Compound & Symmetry & Case & Theory & VBM depth below vacuum [eV] \\
\hline
ZnCa$_{2}$NAs(010) surface & P2$_{1}$/m & film thickness 5.7 Å & DFT-HSE06 & 4.21 \\